First-principles data

compound; space group; system; theory; remark; result
Ra2YPO6; Fm-3m; -; DFT-PBEsol; -; low-frequency dielectric constant 22.7
Ga4NAs3; Amm2; -; HSE03; -; volume 19.8 Å3/atom
Al1 As2 Ga1 In1 P1; Cm; -; DFT-PBEsol; -; "direction-averaged hole mass m_h (harmonic mean) 0.131 m₀; Voigt–Reuss–Hill shear modulus 36.83 GPa; Hill-averaged Young's modulus 93.67 GPa; highest Γ-point phonon frequency of the simulation cell 374.0 cm⁻¹; enthalpy of mixing ΔH_mix from the P3m1 end members InAl2As2P and InGa2As2P 2.043 meV per atom; isotropic Poisson ratio (VRH) 0.272"
PbSnSSe; P2/m; -0.5% uniaxial strain along [100]; DFT (LDA); -; "strain energy per atom 0.126 meV per atom; stress along the uniaxial loading direction (positive for tension) -0.313 GPa"
F2 Mn1 O2 Sr2; I4/mmm; -; DFT-r2SCAN; "not the ground state; doubtful: the run may have ended in a false, metastable or unconverged electronic or spin state; without LO-TO splitting"; top zone-centre optical mode 486 cm⁻¹
Cl4 Hg1 In2 Pb1; C2/m; -; DFT-PBEsol; -; incompressibility 21 GPa
Lu2YAlO6; R-3; -; DFT-r2SCAN; -; incompressibility 140 GPa
B1 In1 Zr3; Pm-3m; -; PET-MAD-S 1.6 (machine-learned potential); -; lowest q = 0 optical phonon frequency ν_opt (minus sign if imaginary) 115.7 cm⁻¹
Cd1 Hg2 Se1 Te3 Zn1; Pmm2; -; DFT-r2SCAN; -; "highest Γ-point phonon frequency of the simulation cell 174.8 cm⁻¹; enthalpy of mixing ΔH_mix from the Pmm2 end members Cd2Hg2SeTe3 and Zn2Hg2SeTe3 8.409 meV per atom"
Mn1 Ru2 Ta1; P4/mmm; -; r2SCAN-L; doubtful: it includes the strain energy of another functional's geometry; formation energy from the elements -0.33 eV per atom
La1 Re1 Si2; Cmcm; keeping the LaMnSi2 lattice; DFT (LDA); -; DOS near E_F (about ±0.2 eV) 0.593 states/eV per atom
K2 Se4 Sn1 Th1; P2/m; -; DFT-r2SCAN; -; formation energy from the elements -1.49 eV per atom
beta-HgS; -; uniaxial [001] strain of +1%; DFT-r2SCAN; -; lowest q = 0 optical phonon frequency ν_opt (minus sign if imaginary) 155.8 cm⁻¹
Li1 Ta2; P2_1/m; P = 5 GPa; DFT-r2SCAN; -; lowest q = 0 optical phonon frequency ν_opt (minus sign if imaginary) 47.44 cm⁻¹
Cu1 In4 Sb1; C2/m; keeping the AgIn4Sb lattice; DFT-r2SCAN; -; DOS near E_F (about ±0.2 eV) 0.424 states/eV per atom
Ga3 N1 P2; I-4m2; uniaxial [001] strain of -2%; rMGGAC; -; computed smallest direct gap 1.161 eV
Ca1 Mg2 Sb2; P-3m1; P = 6 GPa; DFT-PBEsol; -; "Voigt–Reuss–Hill shear modulus 33.36 GPa; Hill-averaged Young's modulus 85.64 GPa; c11 112.7 GPa; c12 50.20 GPa; c13 44.15 GPa"
HfScAu8Zn2; P-1; -; MACE-MPA-0 (machine-learned potential); -; volume 18.0 Å3/atom
Al2 Ga2 Se1 Te5; Cm; -; rVV10; -; "direction-averaged hole mass m_h (harmonic mean) 1.045 m₀; Voigt–Reuss–Hill shear modulus 15.96 GPa; Hill-averaged Young's modulus 41.01 GPa; highest Γ-point phonon frequency of the simulation cell 271.3 cm⁻¹; enthalpy of mixing ΔH_mix from the Cmc21 end members GaAlSe3 and GaAlTe3 10.93 meV per atom; isotropic Poisson ratio (VRH) 0.285"
C1 In2 O1 Ti4; P-3m1; -; SOGGA; -; formation energy from the elements -1.10 eV per atom
PbB2ZrS5O; P1; -; SevenNet-l3i5 (machine-learned potential); -; incompressibility 31 GPa
Al1 Co1 Li1 V1; F-43m; (001) in-plane biaxial strain of +1.2%; DFT-HSE06; without LO-TO splitting; top zone-centre optical mode 539 cm⁻¹
Al3 Co4 Mo1; P4/mmm; -; DFT (LDA); -; "DOS near E_F (about ±0.2 eV) 0.771 states/eV per atom; spin polarization near the Fermi level 19.70 %; largest local magnetic moment (spin contribution) 0.624 Bohr magnetons"
Al1 In1 Te3; P2_1/m; -; DFT-HSE06; -; formation energy from the elements -0.46 eV per atom